Simulation summary

1. trigonal barium zinc tantalum oxide Ba7ZnTa32O88 (P312): r2SCAN formation energy from the elements -3.15 eV per atom
2. monoclinic V-Au compound VAu5 (C2/m): r2SCAN formation energy from the elements -0.04 eV per atom